Task: estimate the r²SCAN result for SrSc₂O₄ (Ama2, no. 40) (under biaxial strain of -0.5% in the (010) plane).
Answer: distance from Sr to its farthest first-shell neighbor 2.727 Å and (010) out-of-plane strain 0.483 %

Task: estimate the HSE03 result for TiTa₂Ge₆ (C222, no. 21).
Answer: volume 15.9 Å3/atom